Crystal & Case & Theory & Remark & log10 of the forward rate constant from the adsorbed state (s⁻¹) at 250 °C \\
\hline
amorphous HfO2 with 6.7 OH per nm² & reaction O-H* + Y(MeCp)3 → O-Y(MeCp)2* + MeCpH (Y(MeCp)3 = tris(methylcyclopentadienyl)yttrium) at a full inhibitor layer of butanethiol (bound by BuSH + OH* → C4H9S* + H2O; 3.3 per nm²), 1.19 nm² cell, gas at 10 Pa & transition-state theory on rev-vdW-DF2//r2SCAN+rVV10 & not checked against measurements; a spectator ligand has slipped on or left its metal; a surface atom is drawn up, over an unknown barrier; an unconfirmed saddle; crowded by its periodic images; one patch of a glass that a learned potential made; with estimated vibrations & -8.3 \\